Calculated properties

Calculations on Ga-doped polar orthorhombic Hf₀.₂₅Zr₀.₇₅O₂ (Pca2₁) with Ga on 6.25% of cation sites and charge-compensating vacancies on 1.56% of O sites (stress-free, single Zr₂₃Hf₇Ga₂O₆₃ special quasirandom structure, lowest-barrier path found without constraints for polarization reversal in 32 formula units) with r²SCAN+rVV10 yield a volume per cation site (at the transition state) of 33.71 Å³ and a computed band gap (at the transition state) of 4.04 eV.

With r²SCAN+rVV10, we obtain for the etch step CH3Cl(g) → CH3 (on 1 O) + Cl (on 1 Al), with the surface's O-Al and O-Al formed, and O-Al parted (CH3Cl breaking its C-Cl bond) on clean amorphous Al₂O₃ surface (1.11 nm² surface cell) (remark: one patch of a glass that a learned potential made; charges from the smooth valence density) a Bader charge of the reacting Al atom at the transition state of 2.46 e, a Bader charge of the reacting O atom at the transition state of -1.63 e, a Bader charge of the reacting C atom at the transition state of -0.03 e and a Bader charge of the reacting Cl atom at the transition state of -0.63 e.

With CCSD(T) with measured sublimation enthalpies, we obtain for the net deposition reaction WCl₅ (g) + 5⁄3 NH₃ (g) -> W (s) + 5⁄6 N₂ (g) + 5 HCl (g) a reaction enthalpy at 298 K of 0.68 eV.

Calculations on the band of the symmetric stretch of H bonded to B and Ge (mixed with the antisymmetric stretch of H bonded to B and Ge; one mode per cell) at the reacting site after the step B2H6(g) → BH3* + BH3(g) (at the two atoms of one dimer (bare Ge and bare Ge)) on otherwise H-passivated Ge(001)-(2×1) surface (cell area 2.6 nm²) with PBEsol (remark: not checked against measurements; the product may have lower forms) yield an infrared intensity (per cell, field normal to the surface) of 15 km/mol.

Calculations on the surface step Rh(acac)3* → Rh(acac)2* + acac* on a slab of Rh(111) carrying 3.2 preadsorbed C₂H₅ per nm² (1.57 nm² cell, acac: acetylacetonate) with optB88-vdW//rev-vdW-DF2 (remark: the same calculation in rev-vdW-DF2 missed its lab check on clean surfaces' barriers; DFT didn't follow the whole path) yield an activation barrier from the adsorbed reactant of 1.54 eV.

With HSE06, we obtain for the W-Si pair (W_Hf–Si_Hf) in monoclinic hafnia (charge -2, spin 1, about C1 symmetry, nucleus: W with 6 O at 2.02 to 2.24 Å, part of the defect and with the most spin) (remark: transition-metal guests' couplings missed their lab check; may be spin-contaminated; much of the isotropic part may be the PAW potential's error; the PAW potential made test molecules' isotropic parts too large; the orbital term is left out, and may be large; the isotropic part lacks core polarization; in a test radical the isotropic part was over 25% off the all-electron value) an isotropic ¹⁸³W hyperfine coupling a of -257 MHz.

With RPBE, we obtain for Ga on Ta's site in Ta (Im-3m) (remark: the same calculation in PBEsol missed its lab check) an isotropic principal value of the elastic dipole (positive if it expands the crystal) of -2.7 eV.

With r²SCAN+rVV10 with HSE06 band edges, we obtain for Ti on Hf's site in 1T-HfS2 (P-3m1) (remark: this method missed its lab check) a highest stable charge of 0.00 e and a lowest stable charge of -1 e.

With r²SCAN on r²SCAN+rVV10 geometries, we obtain for a C atom (in C4H10AlO; bonded to 3 H and Al) of the adsorbed product of the step AlMe2(OiPr) → AlMe(OiPr)* + Me* on pristine TiN(100) (θ = 0.86 nm⁻²) (remark: the program warned about the relaxation's electronic state; the product may have lower forms) a Bader charge of C (ground state) of -0.71 e.

Calculations on a Rh monomer on Zn(0001) with r²SCAN+rVV10 (remark: this method missed its lab check on metal adatoms; the adatom is partly embedded, or the surface buckles under it) yield an adsorption energy from the free atom (negative if bound) of -4.167 eV.

Calculations on the band of the antisymmetric deformation of CH3 bonded to C (2 modes per cell) at the reacting site after the step O-H* + Hf(MeCp)2Me(OMe) → O-Hf(MeCp)Me(OMe)* + MeCpH on α-cristobalite SiO₂(101) slab bearing 4.9 single silanols (≡Si-OH) per square nanometer of surface (cell area 1.6 nm²) with PBEsol (remark: such values missed their lab check in r2SCAN+rVV10; the product may have lower forms) yield a harmonic wavenumber (intensity-weighted mean) of 1424 cm-1.

With LDA, we obtain for perovskite CaTiO₃ with 2 substitutional Bi_Ca and 1 V_Ca in 8 formula units (most stable of the arrangements considered, mechanically free, symmetry Pm, pseudocubic a, b, c from shortest to longest) (remark: not checked against measurements; the perovskite cell's tilts and polarity may come from its cation order) a mean bond angle at the anions that join octahedra of 153.8 degrees and a largest deviation of a cell angle from 90° of 1.1 degrees.

Calculations on the reaction Ni(PF3)* → Ni* + PF3* on Al-terminated NiAl(100) with harmonic transition-state theory on r²SCAN+rVV10//rev-vdW-DF2 (remark: the same calculation in rev-vdW-DF2 missed its lab check on barriers; only an estimate, as no saddle converged) yield a log10 of the forward rate constant in s⁻¹ (200 °C) of -1.0, a log10 of the forward rate constant in s⁻¹ (300 °C) of 1.5, a log10 of the forward rate constant in s⁻¹ (400 °C) of 3.2 and a log10 of the backward rate constant in s⁻¹ (300 °C, per site at unit coverages) of -2.2.

Calculations on the La-Ga pair (La_Hf–Ga_Hf) in ordered Hf₀.₅Zr₀.₅O₂ (Pc) (polar orthorhombic phase, Hf and Zr in alternate (001) planes, charge -1, spin 1/2, about C1 symmetry, nucleus: Zr with 7 O at 2.05 to 2.32 Å, 2.15 Å from the atom with the most spin) with HSE06 (remark: this charge is never the stable one; the isotropic part is numerically unsure by about 3 MHz; the isotropic part lacks core polarization) yield a principal ⁹¹Zr hyperfine value (smallest in size) of -3.08 MHz, a principal ⁹¹Zr hyperfine value (middle in size) of -3.60 MHz and a principal ⁹¹Zr hyperfine value (largest in size) of -14.8 MHz.

Calculations on an interstitial hydrogen impurity just beneath the (0001) face of titanium (1.9 H atoms/nm², lowest-energy site within 2.15 Å below the surface) with RPBE on rescaled rev-vdW-DF2 geometries (remark: the same calculation in rev-vdW-DF2 missed its lab check on pure metals; magnetic, but relaxed without spin) yield an absorption energy (H taken from gaseous ½ H2, negative if exothermic) of -0.30 eV and an energy relative to H on the surface of 0.66 eV.

Calculations on a Na-for-C substitution (Na_C) in 4H-silicon carbide (4H, C(h) site, q = +3, Na off-site in an interstitial-vacancy-like geometry) with HSE06 (partly with r²SCAN force constants) + T-matrix (remark: not checked against measurements; the defect's scattering is probably a little low; a charged defect's resonance can depend on the cell's size; from a small supercell, whose images affect the defect strongly) yield a lowest resonant phonon-scattering frequency (sharp or broad, from the scattering phase shifts) of 2.9 THz.

With HSE06 ΔSCF on r²SCAN geometries, we obtain for an O atom (neighbours Ga at 1.85 Å (which has 4 O), Zn at 1.97 Å (3 O), Zn at 2.04 Å (5 O), Zn at 2.21 Å (4 O); 2.92 Å from the defect) at an O vacancy (charge 0; the missing O was bonded to 1 Ga and 3 Zn; nearest metals Ga at 1.6 Å, Zn at 1.6 Å, Zn at 2.1 Å, Zn at 2.4 Å and Ga at 3.4 Å) in a-In–Ga–Zn–O with cation ratio In:Ga:Zn = 1:3:6 (remark: not checked against measurements; a learned potential made the glass) a core-level O 1s binding-energy shift (relative to its element's mean in the defect-free film) of 0.04 eV.

With LAK on r²SCAN+rVV10 geometries, we obtain for HfS₂:Cl (space group P-3m1) with Cl substituting 2.08% of S, [Cl_S] = 6.2×10²⁰ cm⁻³ (non-SOC calculation, bulk layered phase, ordered array of charge-neutral dopants, undoped lattice constants from r2SCAN+rVV10) (remark: not checked against measurements) a shift on doping of the lowest level into which the conduction band edge splits of -0.061 eV, a spectral weight of the lowest level into which the conduction band edge splits of 27 %, a shift on doping of the second-lowest level into which the conduction band edge splits of -0.012 eV, a spectral weight of the second-lowest level into which the conduction band edge splits of 62 %, a shift on doping of the third-lowest level into which the conduction band edge splits of 0.134 eV and a spectral weight of the third-lowest level into which the conduction band edge splits of 10 %.

Calculations on polar orthorhombic (Pca21) ZrO2 with Sr on 3.12% of the cation sites and Mo on 3.12% of the cation sites (stress-free, one quasi-random Zr30SrMoO64 cell, uniform polarization reversal through the tetragonal structure) with HSE06 on r²SCAN+rVV10 geometries yield a computed band gap (at the transition state) of 3.46 eV.

Calculations on NiSi (nickel monosilicide) (Pnma) (MnP prototype, b < a < c setting, negative hydrostatic pressure) with r2SCAN (remark: past the first instability in r2SCAN) yield a distance between the Ni-Ni neighbours that the load stretches most (at 8% mean linear strain) of 3.123 Å, a distance between the Ni-Ni neighbours that the load stretches most (at 10% mean linear strain) of 3.299 Å and a distance between the Ni-Ni neighbours that the load stretches most (at 12% mean linear strain) of 3.860 Å.

Calculations on chd adsorbed on Ru(0001) precovered with 1.3 cod per nm² (1.59 nm² cell, chd: 1,3-cyclohexadiene, cod: 1,5-cyclooctadiene) with optB88-vdW//rev-vdW-DF2 (remark: the same calculation in rev-vdW-DF2 missed its lab check on clean surfaces; an adsorbed state may be short-lived) yield an adsorption energy (negative if bound) of -1.94 eV.

Calculations on an ordered monolayer of the thiol C6HF5S (R-SH → RS* + H*, R = pentafluorophenyl, H* on a surface anion) on bare GaN(10-10) (3.04 molecules per nm², 1 per cell) with rev-vdW-DF2 (remark: not checked against measurements) yield a reaction energy per molecule (from the uncoated surface and the gas, negative if favourable) of -3.08 eV and a reaction energy per area (from the uncoated surface and the gas, negative if favourable) of -9.4 eV/nm².

With r²SCAN+rVV10, we obtain for the etch step (*Ge)2(*GeCl)SiCl + Cl(g) → (*Ge)2SiCl2 + *GeCl• (Cl• breaking the Si-Ge dimer bond, from the Si side) on Si₀.₅Ge₀.₅(100) 2×1 with a single Cl bonded to each dimer atom (initial bond lengths at one Si site: Si–Cl 2.04 Å, Si–Ge 2.38, 2.39, 2.46 Å, cell area 1.22 nm²) (remark: this method missed its lab check on barriers; its electronic state is in doubt; one random arrangement of the alloy; semilocal DFT tends to lower or remove radicals' barriers; without the halogen atom's spin-orbit coupling) a transition-state energy (relative to the separated reactants) of -1.60 eV.

Calculations on a Pca2_1 Hf₀.₅Zr₀.₅O₂(111) ferroelectric capacitor with Ir(111) electrodes under short-circuit boundary conditions (6 cation planes thick, ordered alloy, fcc Ir strained to fit the film, abrupt single-domain model, polarization counted from cubic fluorite, with 1 O added for each outermost cation at its top interface, polarized away from the top interface) with HSE06 band edges on the r²SCAN+rVV10 line-up (remark: this method missed its lab check) yield an electron barrier (interface that the polarization points away from) of 3.72 eV, an electron barrier (interface that the polarization points toward) of 2.77 eV, a hole barrier (interface that the polarization points away from) of 1.95 eV and a hole barrier (interface that the polarization points toward) of 2.90 eV.

Calculations on a Ba-for-B substitution (Ba_B) in zincblende boron phosphide with r²SCAN with HSE06 band edges (remark: this method missed its lab check on levels) yield a zero phonon line (hole capture at charge -1) of 1.23 eV.

With HSE06, we obtain for a Co-for-Zr substitution (Co_Zr) in m-zirconium dioxide (charge +2, spin 5/2, about C1 symmetry, nucleus: O with 1 Co at 1.73 Å and 2 Zr at 2.26 Å, 1.73 Å from the atom with the most spin) (remark: a lower, rearranged state exists; the ground state is unsure) an isotropic ¹⁷O hyperfine coupling a of -9.32 MHz, an axial ¹⁷O hyperfine coupling b (A∥ = a + 2b) of -6.83 MHz, a quadrupole coupling eQVzz/h of ¹⁷O of -3.99 MHz, a field-gradient asymmetry η of 0.89, a net spin on the atom (in its Voronoi cell) of 0.348 electrons and a net s spin on the atom (in its PAW sphere) of 0.008 electrons.

With RPBE on rescaled r²SCAN geometries, we obtain for a free-standing 0.63 nm diameter [100] nanowire of Os2Al3 (I4/mmm) (7 atoms per repeat, as Al4Os3, 300 K, current along the wire) (remark: not checked against measurements; functionals differ widely on its moments; very sensitive to the Fermi level) a ballistic conductance (Fermi level shifted by -0.2 eV) of 6.52 G₀, a ballistic conductance (Fermi level shifted by -0.1 eV) of 4.46 G₀, a ballistic conductance (Fermi level shifted by +0.1 eV) of 3.67 G₀ and a ballistic conductance (Fermi level shifted by +0.2 eV) of 3.51 G₀.

Calculations on a Se-for-O substitution (Se_O) in beta-gallium(III) oxide (threefold O site, two Ga_oct neighbors, charge +2, off-center Se, free-carrier scattering neglected, 1e20 cm⁻³ defects) with PBEsol (partly with r²SCAN force constants) + T-matrix and Boltzmann transport (remark: the same calculation in r2SCAN missed its lab check on dopants that give free carriers; the longest shear waves are probably too slow) yield a mean phonon-defect scattering rate from the mass change alone (1 THz) of 0.078 ns⁻¹.

Calculations on interstitial Ta (Taᵢ) in ordered Ga₀.₅Al₀.₅Sb (P4̄m2) (ordered alloy) with HSE06 yield a distance from the Ta atom to its nearest neighbour, Ga (charge +2) of 2.75 Å, a distance from the Ta atom to its nearest neighbour, Ga (charge +1) of 2.64 Å and a distance from the Ta atom to its nearest neighbour, Ga (charge 0) of 2.61 Å.

Calculations on [Ir(H₂O)₆]³⁺(aq) + C₃H₃N₂⁻(aq) ⇌ [Ir(C₃H₄N₂)(OH)(H₂O)₄]²⁺(aq) + H₂O (ligand, in any protonation state: imidazole) with ωB97M-V/C-PCM//B3LYP-D4 with no outer waters (remark: the same calculation in ωB97M-V/SMD missed its lab check) yield a log10 of the binding constant at 25 °C of 44.6.

With PBEsol on HSE06 geometries, we obtain for the Ni-Ga pair (Niᵢ–Ga_Si) in c-silicon (charge 0, spin 1/2, about Cs symmetry, nucleus: Si with 4 Si at 2.34 to 2.36 Å, 4.47 Å from the atom with the most spin, mean of 2 alike) a net spin on the atom (in its Voronoi cell) of 0.020 electrons.

Calculations on the reaction Ta(HN(CH3)2)(N(CH3)2)3N* → Ta(N(CH3)2)3N* + HN(CH3)2* on N-terminated ε-TaN(10-11) with harmonic transition-state theory on r²SCAN+rVV10//rev-vdW-DF2 (remark: the same calculation in rev-vdW-DF2 missed its lab check on barriers) yield a log10 of the forward rate constant in s⁻¹ (200 °C) of 11.6, a log10 of the forward rate constant in s⁻¹ (300 °C) of 12.0, a log10 of the forward rate constant in s⁻¹ (400 °C) of 12.3 and a log10 of the backward rate constant in s⁻¹ (300 °C, per site at unit coverages) of -5.5.